Simulation summary

[DFT (r2SCAN)] Ni₁₅Fe₄Ta (P4/mmm, no. 123): electronic DOS at the Fermi energy = 0.56 per eV per atom